Calculated properties

N on a lattice site neighboring Zn on a lattice site in diamond cubic Si (Fd-3m, #227) (charge -1, atom: Zn with 3 Si at 2.34 Å and 1 N at 2.90 Å, part of the defect) was studied in PBEsol ΔSCF on r2SCAN geometries (remark: such values missed their lab check, which had only other elements; one k-point can split like atoms by about 0.3 eV), where its Zn 2p binding energy minus that of zinc substituting for silicon in charge state -2 equals 0.76 eV.
Within r2SCAN ΔSCF, a Zn atom (neighbours O at 1.88, 1.88 and 1.89 Å; nearest metal Zn at 3.07 Å; 2.21 Å from the defect) at an O vacancy (charge +2; the missing O was bonded to 2 In and 2 Zn; nearest metals Zn at 2.2 Å, In at 2.3 Å, In at 2.4 Å, Zn at 2.5 Å and Zn at 3.4 Å) in a-InGaZnO4 (remark: not checked against measurements; a learned potential made the glass; without the cell's charged background, about 0.2 eV higher per unit of positive charge) is found to have a Zn 2p core-level shift (CLS) from the mean Zn binding energy in the pristine film of 0.49 eV.
A Zn atom (neighbours O at 1.86, 1.92 and 2.01 Å; nearest metal Zn at 2.91 Å; 2.82 Å from the defect) at interstitial H (charge +1; as a hydroxyl; nearest metals Zn at 2.3 Å, In at 2.7 Å, Zn at 2.7 Å, Zn at 2.8 Å and In at 2.8 Å) in amorphous In-Zn-O with In:Zn = 1:3 was studied in r2SCAN ΔSCF (remark: not checked against measurements; a learned potential made the glass; without the cell's charged background, about 0.2 eV higher per unit of positive charge), where its Zn 2p core-level shift (CLS) from the mean Zn binding energy in the pristine film equals 0.12 eV.
Within LAK ΔSCF on r2SCAN geometries, a Zn atom (neighbours O at 1.92, 1.95, 1.99 and 2.04 Å; nearest metal Zn at 2.92 Å) in amorphous indium gallium zinc oxide with an atomic ratio of In:Ga:Zn = 2:1:2 (defect-free, quenched sample 2) (remark: not checked against measurements; a learned potential made the glass) is found to have a Zn 2p core-level shift (CLS) from the mean Zn binding energy in the pristine film of -0.24 eV.
A Zn atom (neighbours O at 1.93, 2.02, 2.10, 2.10 and 2.21 Å; nearest metal Zn at 2.67 Å) in amorphous indium gallium zinc oxide with an atomic ratio of In:Ga:Zn = 2:2:1 (defect-free, quenched sample 4) was studied in HSE06 ΔSCF on r2SCAN geometries (remark: not checked against measurements; a learned potential made the glass), where its Zn 2p core-level shift (CLS) from the mean Zn binding energy in the pristine film equals -0.08 eV.
Within r2SCAN ΔSCF, a Zn atom (neighbours O at 1.98, 2.00, 2.02 and 2.07 Å; nearest metal Ga at 3.03 Å) in amorphous indium gallium zinc oxide with an atomic ratio of In:Ga:Zn = 1:3:2 (defect-free, quenched sample 3) (remark: not checked against measurements; a learned potential made the glass) is found to have a Zn 2p core-level shift (CLS) from the mean Zn binding energy in the pristine film of -0.20 eV.
A Zn atom (neighbours O at 1.88, 1.91 and 2.00 Å; H at 1.80 Å; nearest metal In at 3.05 Å; 1.8 Å from the defect) at an O vacancy holding two H (charge +2; as one H on metal and a hydroxyl; the missing O was bonded to 1 In, 1 Ga and 2 Zn; nearest metals In at 2.0 Å, Zn at 2.2 Å, Zn at 2.4 Å, Ga at 2.6 Å and Zn at 3.5 Å) in amorphous indium gallium zinc oxide with an atomic ratio of In:Ga:Zn = 1:1:2 was studied in LAK ΔSCF on r2SCAN geometries (remark: not checked against measurements; a learned potential made the glass; includes a lasting rearrangement of the glass; without the cell's charged background, about 0.2 eV higher per unit of positive charge), where its Zn 2p core-level shift (CLS) from the mean Zn binding energy in the pristine film equals 0.45 eV.
Within LAK ΔSCF on r2SCAN geometries, a Zn atom (neighbours O at 1.90, 1.94 and 2.00 Å; H at 1.69 Å; nearest metal Zn at 2.88 Å; 1.69 Å from the defect) at an O vacancy holding one H (charge +1; as H on metal; the missing O was bonded to 3 In and 1 Zn; nearest metals Zn at 1.9 Å, In at 2.2 Å, In at 2.6 Å, In at 2.7 Å and Zn at 2.7 Å) in amorphous In-Zn-O with In:Zn = 1:1 (remark: not checked against measurements; a learned potential made the glass; without the cell's charged background, about 0.2 eV higher per unit of positive charge) is found to have a Zn 2p core-level shift (CLS) from the mean Zn binding energy in the pristine film of 0.27 eV.
A Zn atom (bonded to 3 O at 1.86 to 1.92 Å; 1.8 Å from the defect's centre; at the interface) at an O vacancy with added 2 H (charge +4; 0.3 Å into the amorphous InGaZn4O7 from the interface) in a stack of amorphous Al2O3 film on amorphous InGaZn4O7 was studied in HSE06 ΔSCF (remark: atoms' shifts narrowly missed their lab check; one small model of the interface; includes a wider rearrangement of the stack; atoms move off their sites; the passivant doesn't stay bonded at the defect), where its ΔE_B(Zn 2p) referenced to the average line position inside the a-InGaZn4O7 layer without the defect equals 1.91 eV.
Within LAK ΔSCF on r2SCAN geometries, a Zn atom (neighbours O at 1.90, 1.94, 1.97 and 1.98 Å; nearest metal Zn at 2.81 Å) in amorphous Ga-Zn-O with Ga:Zn = 5:1 (defect-free, quenched sample 1) (remark: not checked against measurements; a learned potential made the glass) is found to have a Zn 2p core-level shift (CLS) from the mean Zn binding energy in the pristine film of -0.57 eV.
A Zn atom (with a share of the trapped electrons; neighbours O at 1.96 and 2.05 Å; nearest metal Zn at 2.41 Å; 4.02 Å from the defect) at interstitial H (charge -1; as a hydroxyl; nearest metals Zn at 2.4 Å, Zn at 2.4 Å, Zn at 2.6 Å, Zn at 2.6 Å and Zn at 2.7 Å) in amorphous Ga-Zn oxide (Ga:Zn = 1:5) was studied in r2SCAN ΔSCF (remark: not checked against measurements; a learned potential made the glass; metals trap two of the electrons, and in HSE06 such forms are almost never as stable as charge +1; includes a lasting rearrangement of the glass; without the cell's charged background, about 0.2 eV higher per unit of positive charge), where its Zn 2p core-level shift (CLS) from the mean Zn binding energy in the pristine film equals 0.20 eV.
Within HSE06 ΔSCF on r2SCAN geometries, the metal atom (of those within 4 Å) whose 1s level changes most at interstitial H (charge +1) in amorphous indium gallium zinc oxide with an atomic ratio of In:Ga:Zn = 4:2:3 (remark: not checked against measurements; a learned potential made the glass; without the cell's charged background, about 0.2 eV higher per unit of positive charge; some sites include a lasting rearrangement of the glass) is found to have a site-averaged Zn 2p CLS (11 Zn sites, site BE minus mean Zn BE in the defect-free film) of 0.31 eV, a minimum Zn 2p core-level shift (CLS) across 11 Zn sites, referenced to the mean Zn binding energy in the defect-free film of -0.03 eV and a highest zinc 2p binding-energy shift among the 11 sites occupied by zinc, with that element's mean in the defect-free film taken as zero of 0.75 eV.
A Zn atom (with a share of the trapped electrons; neighbours O at 2.01, 2.05 and 2.21 Å; nearest metal Zn at 2.68 Å; 2.54 Å from the defect) at interstitial H (charge -1; as a hydroxyl; nearest metals In at 2.3 Å, Zn at 2.4 Å, Zn at 2.5 Å, Zn at 2.5 Å and Zn at 2.6 Å) in amorphous In-Zn-O with In:Zn = 1:5 was studied in LAK ΔSCF on r2SCAN geometries (remark: not checked against measurements; a learned potential made the glass; metals trap two of the electrons, and in HSE06 such forms are almost never as stable as charge +1; without the cell's charged background, about 0.2 eV higher per unit of positive charge), where its Zn 2p core-level shift (CLS) from the mean Zn binding energy in the pristine film equals 0.52 eV.
Within PBEsol ΔSCF on r2SCAN geometries, an oxygen–zinc divacancy in zincite (ZnO) (charge 0, atom: Zn with 4 O at 1.89 to 2.02 Å, 3.1 Å from the defect) (remark: such values missed their lab check, which had only other elements) is found to have a Zn 2p core-level shift (CLS) referenced to the ideal bulk crystal of -0.42 eV.
Within r2SCAN ΔSCF, a Zn atom (neighbours O at 1.92, 1.96, 1.99 and 2.20 Å; H at 1.69 Å; nearest metal Zn at 2.73 Å; 1.69 Å from the defect) at interstitial H (charge -1; as H on metal; nearest metals Zn at 1.7 Å, In at 1.9 Å, In at 2.6 Å, Zn at 2.7 Å and In at 3.0 Å) in amorphous indium gallium zinc oxide with an atomic ratio of In:Ga:Zn = 2:1:1 (remark: not checked against measurements; a learned potential made the glass; usually not the lowest form at this charge; without the cell's charged background, about 0.2 eV higher per unit of positive charge) is found to have a Zn 2p core-level shift (CLS) from the mean Zn binding energy in the pristine film of -0.19 eV.
Within r2SCAN ΔSCF, a Zn atom (with a share of the trapped electrons; neighbours O at 1.92, 1.96 and 1.98 Å; nearest metal Ga at 2.41 Å; 2.19 Å from the defect) at interstitial H (charge -1; as a hydroxyl; nearest metals Zn at 2.2 Å, Zn at 2.4 Å, Zn at 2.4 Å, Ga at 2.6 Å and In at 2.9 Å) in amorphous indium gallium zinc oxide with an atomic ratio of In:Ga:Zn = 1:1:4 (remark: not checked against measurements; a learned potential made the glass; it may ionize in a larger cell; metals trap two of the electrons, and in HSE06 such forms are almost never as stable as charge +1; without the cell's charged background, about 0.2 eV higher per unit of positive charge) is found to have a Zn 2p core-level shift (CLS) from the mean Zn binding energy in the pristine film of -0.61 eV.
Within LAK ΔSCF on r2SCAN geometries, a Zn atom (neighbours O at 1.90, 1.97, 2.00, 2.17 and 2.40 Å; nearest metal Zn at 2.92 Å) in amorphous indium gallium zinc oxide with an atomic ratio of In:Ga:Zn = 3:1:1 (defect-free, quenched sample 4) (remark: not checked against measurements; a learned potential made the glass) is found to have a Zn 2p core-level shift (CLS) from the mean Zn binding energy in the pristine film of -0.31 eV.
Within LAK ΔSCF on r2SCAN geometries, a Zn atom (with a share of the trapped electrons; neighbours O at 1.97, 1.97 and 2.00 Å; nearest metal In at 2.56 Å; 2.48 Å from the defect) at an O vacancy holding one H (charge -1; as H on metal; the missing O was bonded to 2 In and 2 Zn; nearest metals Zn at 1.9 Å, In at 2.1 Å, In at 2.1 Å, Zn at 2.5 Å and In at 3.2 Å) in amorphous In-Ga-Zn oxide (In:Ga:Zn = 5:1:6) (remark: not checked against measurements; a learned potential made the glass; it may ionize in a larger cell; metals trap two of the electrons, and in HSE06 such forms are almost never as stable as charge +1; without the cell's charged background, about 0.2 eV higher per unit of positive charge) is found to have a Zn 2p core-level shift (CLS) from the mean Zn binding energy in the pristine film of -0.08 eV.
Within HSE06 ΔSCF on r2SCAN geometries, a Zn atom (neighbours O at 1.99, 2.05, 2.06 and 2.21 Å; H at 1.72 Å; nearest metal Zn at 2.91 Å; 1.72 Å from the defect) at interstitial H (charge -1; as H on metal; nearest metals Zn at 1.7 Å, Zn at 1.8 Å, Ga at 2.5 Å, Zn at 3.1 Å and Ga at 3.3 Å) in amorphous Ga-Zn-O with Ga:Zn = 1:1 (remark: not checked against measurements; a learned potential made the glass; usually not the lowest form at this charge; without the cell's charged background, about 0.2 eV higher per unit of positive charge) is found to have a Zn 2p core-level shift (CLS) from the mean Zn binding energy in the pristine film of -0.58 eV.
A Zn atom (neighbours O at 1.92, 1.96 and 1.99 Å; H at 1.69 Å; nearest metal Ga at 2.91 Å; 1.69 Å from the defect) at an O vacancy holding one H (charge -1; as H on metal; the missing O was bonded to 1 Ga and 3 Zn; nearest metals Zn at 1.7 Å, Zn at 1.8 Å, Zn at 2.3 Å, Ga at 2.8 Å and In at 3.5 Å) in amorphous indium gallium zinc oxide with an atomic ratio of In:Ga:Zn = 1:2:1 was studied in LAK ΔSCF on r2SCAN geometries (remark: not checked against measurements; a learned potential made the glass; metals trap two of the electrons, and in HSE06 such forms are almost never as stable as charge +1; without the cell's charged background, about 0.2 eV higher per unit of positive charge), where its Zn 2p core-level shift (CLS) from the mean Zn binding energy in the pristine film equals 0.25 eV.
A Zn atom (neighbours O at 1.97, 2.02, 2.12 and 2.17 Å; H at 1.71 Å; nearest metal Ga at 2.74 Å; 1.71 Å from the defect) at interstitial H (charge -1; as H on metal; nearest metals Zn at 1.7 Å, Ga at 1.8 Å, In at 2.6 Å, Ga at 3.2 Å and Zn at 3.2 Å) in amorphous indium gallium zinc oxide with an atomic ratio of In:Ga:Zn = 3:1:2 was studied in r2SCAN ΔSCF (remark: not checked against measurements; a learned potential made the glass; usually not the lowest form at this charge; without the cell's charged background, about 0.2 eV higher per unit of positive charge), where its Zn 2p core-level shift (CLS) from the mean Zn binding energy in the pristine film equals -0.36 eV.
A Zn atom (neighbours O at 1.94, 2.00 and 2.03 Å; H at 1.67 Å; nearest metal Zn at 2.75 Å; 1.67 Å from the defect) at an O vacancy holding one H (charge +1; as H on metal; the missing O was bonded to 1 Ga and 3 Zn; nearest metals Zn at 1.8 Å, Zn at 1.9 Å, Zn at 2.3 Å, Ga at 2.8 Å and Zn at 3.3 Å) in amorphous indium gallium zinc oxide with an atomic ratio of In:Ga:Zn = 1:3:6 was studied in r2SCAN ΔSCF (remark: not checked against measurements; a learned potential made the glass; without the cell's charged background, about 0.2 eV higher per unit of positive charge), where its Zn 2p core-level shift (CLS) from the mean Zn binding energy in the pristine film equals 0.48 eV.
A Zn atom (neighbours O at 1.91, 1.99, 1.99 and 2.03 Å; nearest metal Zn at 2.78 Å; 2.46 Å from the defect) at interstitial H (charge +1; as a hydroxyl; nearest metals Zn at 2.5 Å, Zn at 2.5 Å, Zn at 2.5 Å, Zn at 2.9 Å and Ga at 2.9 Å) in amorphous Ga-Zn-O with Ga:Zn = 1:2 was studied in HSE06 ΔSCF on r2SCAN geometries (remark: not checked against measurements; a learned potential made the glass; without the cell's charged background, about 0.2 eV higher per unit of positive charge), where its Zn 2p core-level shift (CLS) from the mean Zn binding energy in the pristine film equals 0.81 eV.